DFT results

| Crystal | Symmetry | Theory | ρ [g/cm3] | Signed distance to the hull of all other phases (positive above) [meV/atom] | Cohesive energy per atom [eV atom⁻¹] | Fermi-level density of states [per eV per atom] |
|---|---|---|---|---|---|---|
| CaMgFeTe3 | Cm | r2SCAN | 4.49 | 46 | 3.54 | 0.06 |
| CrIr2MoO10 | P1 | r2SCAN | 7.73 | 100 | 5.08 | 0.31 |